DFT results

formula  space group  case  method  remark  formation energy E_f [eV]
Ag1 Bi1 Br2 S1  Cmcm  neutral bismuth on the silver site, 30 atoms per supercell, pure elements as reference  DFT-r2SCAN  doubtful: it includes the strain energy of another functional's geometry  1.69
O8 Si3 Ti1  C2  neutral silicon self-interstitial, 24 atoms per supercell, pure elements as reference  AM05  doubtful: it includes the strain energy of another functional's geometry  3.31